crystal & system & method & length of the defect's C-C bond [angstrom] \\
\hline
4H-SiC & carbon interstitial, 4H polytype, -2 charge state, C1 symmetry & PBEsol at r2SCAN's lattice & 1.464 \\